According to RPBE, a Ga dangling-bond centre with two As and one O neighbours near the interface of Al2O3 and cation-terminated In0.5Ga0.5As(001) (0.5 Å into the In0.5Ga0.5As from interface 2, the lower cation-terminated (001) face of In0.5Ga0.5As against Al2O3, total charge 0, reaction: Ga• + H2S → Ga-SH + H) (remark: one path at one site in one model; the released atom ends up bonded, not free; not checked against measurements) has a forward barrier of 0.96 eV.
At the HSE06 level, Ti-site Mo in antiferrodistortive strontium titanium trioxide (charge +1, spin 1/2, about C1 symmetry, nucleus: O with 1 Mo at 1.94 Å, 1 Ti at 2.02 Å and 2 Sr at 2.72 to 2.76 Å, 1.94 Å from the atom with the most spin) (remark: some of the distortion may be the host's own) shows a principal ¹⁷O hyperfine value (smallest in size) of 7.26 MHz, a principal ¹⁷O hyperfine value (middle in size) of 9.39 MHz, a principal ¹⁷O hyperfine value (largest in size) of -19.4 MHz and a core-polarization part of the isotropic ¹⁷O hyperfine coupling of 6.00 MHz.
At the r2SCAN level, wurtzite CdS (P6₃mc) containing 1.2×10²¹ cm⁻³ of In on the Cd site (6.25% substitution) (periodic array of neutral dopants, at the undoped r2SCAN+rVV10 lattice, no spin-orbit coupling) (remark: not checked against measurements) shows a Fermi level above the conduction band edge (undoped host with as many electrons in jellium) of 1.357 eV.
At the r²SCAN+rVV10//rev-vdW-DF2 level, solid Mn2(C7H12N3)2(C5H5)2 (C7H12N3 has SMILES C1CN=C2[N-]CCCN2C1) (molecular crystal, space group P-1, 1 formula unit per primitive cell) (remark: the same calculation in rev-vdW-DF2 missed its lab check on differences between like compounds; melting and decomposition are ignored; the crystal's bond lengths may be wrong, to judge by measurements; a very soft mode may overstate the entropy and pressure) shows a log10 of the vapor pressure in Pa (25 °C) of -11.7, a log10 of the vapor pressure in Pa (200 °C) of -0.7, a log10 of the vapor pressure in Pa (250 °C) of 1.1, a log10 of the vapor pressure in Pa (300 °C) of 2.6 and a sublimation temperature at a vapor pressure of 1 Torr of 557 K.
According to harmonic transition-state theory on optB88-vdW//rev-vdW-DF2, MoO2Cl2* → MoOCl2* + O* on Cl-precovered, Si-terminated tetragonal MoSi2(112) (4.8 Cl/nm²) (1.24 nm² cell) (remark: the same calculation in rev-vdW-DF2 missed its lab check on clean surfaces' barriers; the surface itself rearranges; the layer rearranges into a higher form than its reference, and a lower one may exist; the saddle has no imaginary mode on a rigid slab; may be too fast, as any rise to the separated fragments isn't counted) has a log10 of the forward rate constant in s⁻¹ (200 °C) of 9.1, a log10 of the forward rate constant in s⁻¹ (300 °C) of 9.8 and a log10 of the forward rate constant in s⁻¹ (400 °C) of 10.2.
At the HSE06 level, In-site Hf next to a native O interstitial in bixbyite diindium trioxide (space group Ia-3) (charge 0, spin 1/2, on the In site with 6 O at a mean 2.19 Å, about C1 symmetry, nucleus: In with 6 O at 2.12 to 2.27 Å, 2.58 Å from the atom with the most spin) (remark: this charge is never the stable one; the isotropic part lacks core polarization) shows a principal ¹¹⁵In hyperfine value (smallest in size) of -78.0 MHz, a principal ¹¹⁵In hyperfine value (middle in size) of -86.0 MHz and a principal ¹¹⁵In hyperfine value (largest in size) of -86.6 MHz.
According to r2SCAN, interstitial In near the interface of amorphous Al2O3 on amorphous InGa3Zn2O8 (1.7 Å into the amorphous InGa3Zn2O8 from interface 1, bonded to 5 O at charge +3, bonded to 3 O + 1 Zn at charge +1) (remark: one site in one model; shallow levels aren't counted; includes a wider rearrangement of the stack) has a stable charge across the gap of amorphous InGa3Zn2O8 of 3 e.
At the r²SCAN on r²SCAN+rVV10 geometries level, an N atom (in C6H18N3Si; bonded to 2 C and Si; one of 3 alike) of the adsorbed product of the step N-H* + SiH(NMe2)3 → N-Si(NMe2)3* + H2 on (0001)-oriented β-Si3N4 with surface concentrations of 6.0 × 10¹⁴ NH2/cm² and 6.0 × 10¹⁴ NH/cm² (coverage 0.67 per nm²) (remark: the product may have lower forms) shows a Bader charge of N (ground state) of -1.54 e, a Bader charge of N (with the core hole, counting its charge) of -1.32 e, an adsorbate's gain of Bader electrons with the core hole (which overstates the charge transfer) of 0.11 and a range of the initial-state N 1s shifts over the like atoms (highest less lowest) of 0.25 eV.
According to rev-vdW-DF2, atomic nitrogen occupying a subsurface interstice of silicon/titanium-terminated Ti5Si3(0001) (2.1 N atoms/nm², most stable site 2.15 to 4.3 Å deep) (remark: this method missed its lab check on pure metals) has an absorption energy (N taken from gaseous NH3 minus 3/2 H2, negative if exothermic) of -3.43 eV and an energy relative to N on the surface of -1.70 eV.
According to HISS, interstitial hydrogen in amorphous indium zinc oxide (In:Zn = 1:1) (162-atom sample no. 3, Fermi level at the conduction band minimum, against ½H2) (remark: a learned potential made the glass; not checked against measurements) has a formation energy at the most stable site (charge +1) of -1.33 eV.
At the r²SCAN+rVV10 level, a free-standing (110) film of 6 cation layers cut from rutile (P42/mnm) TiO2 (2×1 cell, bare, doped with 1 Ca for Ti and 1 O vacancy per 38 Å² cell, dopants in the second cation layer) (remark: not checked against measurements; includes a move of the O vacancy to the surface; the k-mesh can miss a band edge) shows an ionisation energy (face near the dopants) of 7.33 eV, an ionisation energy (far face) of 7.63 eV, an electron affinity (face near the dopants) of 4.96 eV, an electron affinity (far face) of 5.27 eV and a computed band gap (counting any surface states) of 2.4 eV.
According to HSE06, Al-site Hf next to Al-site Hf in wurtzite aluminium nitride (space group P63mc) (charge 0, spin 1, about Cs symmetry, nucleus: N with 3 Al at 1.84 to 1.88 Å and 1 Hf at 2.05 Å, 2.05 Å from the atom with the most spin, mean of 2 alike) (remark: the ground state is unsure) has a net p spin on the atom (in its PAW sphere) of 0.017 electrons.
According to HSE06 ΔSCF, an O atom (bonded to 1 H at 0.96 Å, 2 Zn at 1.96 to 2.07 Å and 1 In at 2.21 Å; bonded to the added H; 2.9 Å into the amorphous InGaZn4O7 from the interface) at Mg on Zn's site with added H (charge +1; 2.2 Å into the amorphous InGaZn4O7 from the interface) in a stack of amorphous Al2O3 film on amorphous InGaZn4O7 (remark: atoms' shifts narrowly missed their lab check; one small model of the interface) has a core-level O 1s binding-energy shift (relative to the same atom without the defect) of 2.31 eV.
According to RPBE//rev-vdW-DF2, the reaction Pt(CH3)3(Cp)* → Pt(CH2)(CH3)2(Cp)* + H* on Si-terminated PtSi(011) (axes b < a < c) precovered with 5.7 I per nm² (1.58 nm² cell) (remark: the surface itself rearranges; the reactant is unbound in this method, so this means little) has an activation barrier from the adsorbed reactant of 3.17 eV.
At the LAK on r²SCAN geometries level, Br-doped ZnTe (F-43m, 2.8×10²⁰ cm⁻³, 1.56% of Te sites substituted) (periodic array of neutral dopants, at the undoped r2SCAN+rVV10 lattice, no spin-orbit coupling) (remark: the same calculation in HSE06 missed its lab check; the sampled k-points may miss some valleys) shows a rise of the absorption edge (undoped host with as many electrons in jellium) of 0.432 eV, an optical effective mass (undoped host with as many electrons in jellium) of 0.234 m_e and a unscreened plasma energy (undoped host with as many electrons in jellium) of 1.28 eV.
According to r²SCAN on r²SCAN+rVV10 geometries, a surface Si atom (bonded to Si and 4 Ti, and to Ti of the adsorbate; level with the adsorbate-free surface's top heavy atom; one of 2 alike) beside intact adsorbed TiI4 on pristine C54 TiSi2(001) (coverage 0.64 per nm²) (remark: the thin slab distorts; the surface is metastable, as it has a lower form; partly dissociated, with a bond stretched by over 18%) has a Bader charge of Si (ground state) of -0.61 e and a Bader charge of Si (with the core hole, counting its charge) of -1.13 e.
At the DD-r²SCAN level, Hf-site Ba next to the O vacancy in monoclinic hafnium(IV) oxide (space group P21/c) (in its lowest form at each charge) (remark: not checked against measurements) shows a lowest principal value of the elastic dipole (positive if it expands the crystal) (charge -2, Fermi level at the valence band top) of 9.8 eV, a middle principal value of the elastic dipole (positive if it expands the crystal) (charge -2, Fermi level at the valence band top) of 21.2 eV and a highest principal value of the elastic dipole (positive if it expands the crystal) (charge -2, Fermi level at the valence band top) of 30.6 eV.
According to RPBE on r²SCAN geometries, the recoil ejection of Cl from the surface of MoS2 monolayer after addition of Cl at an areal density of 2.9 per square nanometre (kick along the outward normal to the Cl atom, which has 1 Cl-Mo bond to the surface and is outermost, 1.40 nm² cell at 0 K) (remark: not checked against measurements) has a frozen-atom removal energy (to take neutral Cl far away with every atom frozen) of 2.98 eV.
According to r2SCAN, a Zn atom (bonded to 5 O; to 4 O without the defect; 2.47 Å from the defect) at interstitial H (charge -1; as a hydroxyl; nearest metals In at 2.4 Å, Zn at 2.5 Å, In at 2.7 Å, In at 2.9 Å and In at 2.9 Å) in amorphous In-Zn-O with In:Zn = 5:1 (remark: such values missed their lab check; a learned potential made the glass; it may ionize in a larger cell; metals trap two of the electrons, and in HSE06 such forms are almost never as stable as charge +1) has a quadrupole coupling C_Q of ⁶⁷Zn of -20.7 MHz and a field-gradient asymmetry η of 0.60.
According to r²SCAN-D4//ωB97X-D3(BJ), the pre-reaction complex of the gas-phase ligand exchange TaH3Br2 + AlH3 → TaH4Br + AlH2Br (singlet) (remark: not checked against measurements) has an enthalpy at 298 K relative to the separated reactants of -165.3 kJ/mol.
At the rev-vdW-DF2 level, the band of the O-H stretch of hydrogen-bonded OH bonded to three Al (the lower in wavenumber of 2 such; one mode per cell) at the reacting site after the step O-H* + HfCl4 → O-HfCl3* + HCl on α-Al2O3(1-102) (hydroxylated, terminal OH: 4.1 nm⁻², bridging OH: 4.1 nm⁻²) (1.2 nm² cell) (remark: the product may have lower forms) shows a mean length of the stretching bonds of 1.040 Å.
At the r²SCAN+rVV10 level, 1.7 HBr nm⁻² on initially bare hexagonal La2O3(0001) (1.20 nm² cell) (remark: from a provisional projection) shows a mean ICOHP of the intact back bonds to La before the modification (surface O bonded to 1 H of the added atoms) of -4.56 eV and a mean ICOHP of the intact back bonds to La after the modification (surface O bonded to 1 H of the added atoms) of -2.62 eV.
According to r2SCAN, an In atom (neighbours O at 2.12, 2.13, 2.14, 2.18 and 2.22 Å; nearest metal Ga at 3.15 Å; 2.54 Å from the defect) at interstitial H (charge +1; as a hydroxyl; nearest metals In at 2.5 Å, Zn at 2.5 Å, In at 2.6 Å, In at 2.8 Å and In at 3.0 Å) in amorphous In-Ga-Zn oxide (In:Ga:Zn = 4:1:1) (remark: such values missed their lab check, which had only other elements; a learned potential made the glass) has a quadrupole coupling C_Q of ¹¹⁵In of 243 MHz and a field-gradient asymmetry η of 0.36.
According to r²SCAN+rVV10, silver cluster (n = 2) on a monolayer MoSe2 support (lowest heaped or upright form) has a shortest Ag-Ag distance within the cluster of 2.54 Å, a shortest distance to a surface Se atom of 2.63 Å, a net Bader charge on the cluster of 0.05 e, a net Hirshfeld spin moment on the cluster of 0.0 μB and an adhesion energy against the free cluster frozen in this shape (positive if bound) of 0.84 eV.
At the HISS level, a near-interface Si DB (back bonds to 2 Si + 1 O) in HfO2/SiO2/Si(001) model 2 (0.5 Å into the Si from interface 1, the upper (001) face of Si against SiO2, total charge -1, reaction: Si-H + H in a bond of the channel → bare Si + H2) (remark: one path at one site in one model; the bonds that change differ from those named; an end point may not be fully relaxed; the reactants have a lower arrangement; the same calculation in HSE06 missed its lab check) shows an energy of the initial state relative to the neutral dangling bond alone, H2 in the gas and an electron at the conduction edge of Si of -0.13 eV.
At the B3LYP-D4/C-PCM level, the first transition state in the aqueous cleavage of the Si-N bond of Si(NH2)2(OH)-NHSiH3 (a cluster model of silicon nitride) by HF2⁻ (6 further explicit waters, etchant at 1 mol/L, associative path; at this point: Si-F forms) shows a Si-N distance (bond to the leaving group) of 1.705 Å, a magnitude of the imaginary frequency of 130 cm-1, a Si-F distance (forming bond) of 2.332 Å and an angle between the forming bond and the bond to the leaving group of 80 degrees.
At the rev-vdW-DF2 level, SiH3SiH2 on Ni/Si-terminated NiSi(111) with 1.9 dmap nm⁻² preadsorbed (1.54 nm² cell, dmap: 1-dimethylamino-2-propoxide) (remark: the layer has a lower arrangement that the search missed) shows a net Bader charge on the adsorbate of -0.13 e, a work function change on adsorption of 0.72 eV and a highest harmonic wavenumber of the adsorbate of 2153 cm-1.
At the PW6B95-D3(BJ)//ωB97X-D3(BJ) level, the reactant complex (RC) for the insertion reaction InCl3 + GeH2 → In(GeH2Cl)Cl2 in the gas phase (singlet) (remark: not checked against measurements) shows an enthalpy at 298 K relative to the separated reactants of -126.1 kJ/mol.
According to r2SCAN, O-site N in hafnium zirconate (space group Pc) (on the O site with 2 Hf + 2 Zr neighbours at a mean 2.19 Å, net spin 0 μB at charge +7 and 1 μB at charge +6, in a metastable form at charge +6) (remark: it has rearranged away from the named sites; one charge is never the lowest (negative U); an unsure charge correction; a lower structure may be missing; the host also self-traps holes; such energies were too low in their lab check) has a vertical emission energy if radiative (hole capture at charge +6) of 1.86 eV.
According to LAK on r²SCAN geometries, an O atom (bonded to 2 Ga and 1 Zn; 2.90 Å from the defect) at interstitial H (charge +1; as a hydroxyl; nearest metals Ga at 2.4 Å, Ga at 2.5 Å, Zn at 2.5 Å, Ga at 2.6 Å and Ga at 3.4 Å) in amorphous Ga-Zn oxide (Ga:Zn = 2:1) (remark: such values missed their lab check; a learned potential made the glass; includes a lasting rearrangement of the glass) has a quadrupole coupling C_Q of ¹⁷O of 6.04 MHz.
According to HSE06, Co on C's site in C (space group Fd-3m) (charge 0, spin 1/2, about C2v symmetry, nucleus: C with 4 C at 1.54 to 1.55 Å, 2.99 Å from the atom with the most spin, mean of 4 alike) has an isotropic ¹³C hyperfine coupling a of 4.75 MHz, an axial ¹³C hyperfine coupling b (A∥ = a + 2b) of 0.82 MHz, a net spin on the atom (in its Voronoi cell) of 0.004 electrons, a net s spin on the atom (in its PAW sphere) of 0.001 electrons and a net p spin on the atom (in its PAW sphere) of 0.002 electrons.
At the PBEsol on HSE06 geometries level, O-site F next to O-site F in periclase (magnesium monoxide) (charge +1, spin 1/2, about D2h symmetry, nucleus: O with 6 Mg at 2.09 to 2.12 Å, 3.64 Å from the atom with the most spin, mean of 8 alike) (remark: this charge is never the stable one; the sign means little, as η is near 1) shows a quadrupole coupling eQVzz/h of ¹⁷O of -0.17 MHz.